Simulation summary

RPBE on rescaled r2SCAN geometries run on tantalum silicide Ta2Si [I4/mcm, no. 140], freestanding 0.29 nm (110) film, 3 atomic planes, Ta termination top and bottom, bulk-truncated d_12(Ta–Si) = 0.75 Å, 300 K, I ∥ [1-1-1] (remark: not checked against measurements; the relaxation wasn't fully converged; functionals differ widely on its moments; another spin state competes) finished: ballistic conductance per width = 4.15 G₀/nm, ballistic conductance per cross-sectional area = 1.09 ×10¹⁵ S/m², ratio to the bulk's ballistic conductance per area = 2.47, ratio to the bulk's conductivity (at the same constant relaxation time) = 2.57, share of the ballistic conductance in the majority spin channel = 42 %
r2SCAN meta-GGA run on Os [P63/mmc, no. 194], freestanding 1.08 nm (0001) film, 5 atomic layers thick, top surface covered by an ordered nitrogen overlayer at 7.7 atoms nm⁻², T = 300 K, current ∥ [11-20] (remark: not checked against measurements) finished: ballistic conductance per width (Fermi level shifted by -0.2 eV) = 13.8 G₀/nm, ballistic conductance per width (Fermi level shifted by -0.1 eV) = 14.5 G₀/nm, ballistic conductance per width (Fermi level shifted by +0.1 eV) = 14.9 G₀/nm, ballistic conductance per width (Fermi level shifted by +0.2 eV) = 14.9 G₀/nm
PBEsol + non-self-consistent spin-orbit coupling on rescaled r2SCAN geometries run on molybdenum silicide Mo3Si [Pm-3n, no. 223], freestanding 0.74 nm (111) film, conduction along [1-21] at 300 K, 11 layers of atoms, each face ending in silicon (remark: not checked against measurements) finished: ballistic conductance per width = 3.06 G₀/nm, ballistic conductance per cross-sectional area = 0.322 ×10¹⁵ S/m², ratio to the bulk's ballistic conductance per area = 0.416, ratio to the bulk's conductivity (at the same constant relaxation time) = 0.104
r2SCAN meta-GGA run on tantalum nitride TaN [P-6m2, no. 187], freestanding 0.72 nm (0001) film, 5 atomic layers, Ta-terminated on both sides, ordered H adlayer of 6.7 atoms/nm² on the top surface, T = 300 K, transport along [1-100] (remark: not checked against measurements; magnetic here, unlike the bulk, perhaps spuriously; functionals differ widely on its moments; not relaxed again in its lowest spin state; another spin state competes) finished: ballistic conductance per width (Fermi level shifted by -0.2 eV) = 5.58 G₀/nm, ballistic conductance per width (Fermi level shifted by -0.1 eV) = 4.75 G₀/nm, ballistic conductance per width (Fermi level shifted by +0.1 eV) = 3.01 G₀/nm, ballistic conductance per width (Fermi level shifted by +0.2 eV) = 2.61 G₀/nm
RPBE on rescaled r2SCAN geometries run on titanium silicide TiSi2 [Fddd, no. 70], freestanding 0.87 nm (111) film, a < b < c setting, 14 atomic layers, Si-terminated on both faces with the cut 0.28 Å above the next Si layer, ordered F adlayer of 4.4 atoms/nm² on the top face, 300 K, current along [1-10] (remark: not checked against measurements) finished: ballistic conductance per width (Fermi level shifted by -0.2 eV) = 3.61 G₀/nm, ballistic conductance per width (Fermi level shifted by -0.1 eV) = 3.88 G₀/nm, ballistic conductance per width (Fermi level shifted by +0.1 eV) = 3.57 G₀/nm, ballistic conductance per width (Fermi level shifted by +0.2 eV) = 2.81 G₀/nm
r2SCAN meta-GGA run on molybdenum silicide MoSi2 [I4/mmm, no. 139], freestanding 1.13 nm (110) film, 5 atomic layers thick, top surface covered by an ordered chlorine overlayer at 5.6 atoms nm⁻², T = 300 K, current ∥ [1-1-1] (remark: not checked against measurements) finished: ballistic conductance per width = 5.50 G₀/nm, ballistic conductance per cross-sectional area = 0.376 ×10¹⁵ S/m², ratio to the bulk's ballistic conductance per area = 2.78, ratio to the bulk's conductivity (at the same constant relaxation time) = 1.70, ratio to the clean film's ballistic conductance (along the same crystal direction) = 1.20
r2SCAN meta-GGA run on intermetallic PtAl2 [Fm-3m, no. 225], freestanding 0.79 nm (100) film, conduction along [001] at 300 K, 5 layers of atoms, each face ending in aluminum (remark: not checked against measurements) finished: ballistic conductance per width (Fermi level shifted by -0.2 eV) = 7.86 G₀/nm, ballistic conductance per width (Fermi level shifted by -0.1 eV) = 7.98 G₀/nm, ballistic conductance per width (Fermi level shifted by +0.1 eV) = 8.30 G₀/nm, ballistic conductance per width (Fermi level shifted by +0.2 eV) = 8.01 G₀/nm
RPBE on rescaled r2SCAN geometries run on platinum silicide Pt2Si [I4/mmm, no. 139], freestanding 1.43 nm (112) film, conduction along [11-1] at 300 K, 7 atomic planes thick (remark: not checked against measurements) finished: ballistic conductance per width = 11.2 G₀/nm, ballistic conductance per cross-sectional area = 0.602 ×10¹⁵ S/m², ratio to the bulk's ballistic conductance per area = 0.768, ratio to the bulk's conductivity (at the same constant relaxation time) = 0.593
RPBE on rescaled r2SCAN geometries run on niobium phosphide NbP [I41md, no. 109], freestanding 0.66 nm (112) film, 6-atomic-layer slab with inequivalent surfaces, ordered F overlayer adsorbed on the Nb-terminated top at a coverage of 3.4 atoms nm⁻², current in the [11-1] direction at 300 K (remark: not checked against measurements; functionals differ widely on its moments) finished: ballistic conductance per width (Fermi level shifted by -0.2 eV) = 1.92 G₀/nm, ballistic conductance per width (Fermi level shifted by -0.1 eV) = 1.88 G₀/nm, ballistic conductance per width (Fermi level shifted by +0.1 eV) = 2.47 G₀/nm, ballistic conductance per width (Fermi level shifted by +0.2 eV) = 1.98 G₀/nm
PBEsol on rescaled r2SCAN geometries run on intermetallic Pt2Al3 [P-3m1, no. 164], freestanding 3.11 nm (0001) film, 30 atomic planes, Al termination top and bottom, bulk-truncated d_12(Al–Pt) = 0.97 Å, 300 K, I ∥ [11-20] (remark: not checked against measurements) finished: ballistic conductance per width = 19.5 G₀/nm, ballistic conductance per cross-sectional area = 0.486 ×10¹⁵ S/m², ratio to the bulk's ballistic conductance per area = 1.00, ratio to the bulk's conductivity (at the same constant relaxation time) = 0.923
PBEsol + non-self-consistent spin-orbit coupling on rescaled r2SCAN geometries run on OsSi [Pm-3m], free-standing 0.83 nm thick (110) film, 4 atomic layers, 300 K, current along [001] (remark: not checked against measurements) finished: ballistic conductance per width = 8.63 G₀/nm, ballistic conductance per cross-sectional area = 0.805 ×10¹⁵ S/m², ratio to the bulk's ballistic conductance per area = 2.27, ratio to the bulk's conductivity (at the same constant relaxation time) = 1.48
RPBE on rescaled r2SCAN geometries run on tungsten silicide WSi2 [I4/mmm, no. 139], freestanding 1.14 nm (110) film, 5 atomic layers thick, top surface covered by an ordered chlorine overlayer at 5.6 atoms nm⁻², T = 300 K, current ∥ [1-1-1] (remark: not checked against measurements) finished: ballistic conductance per width = 7.28 G₀/nm, ballistic conductance per cross-sectional area = 0.492 ×10¹⁵ S/m², ratio to the bulk's ballistic conductance per area = 3.09, ratio to the bulk's conductivity (at the same constant relaxation time) = 1.41, ratio to the clean film's ballistic conductance (along the same crystal direction) = 1.16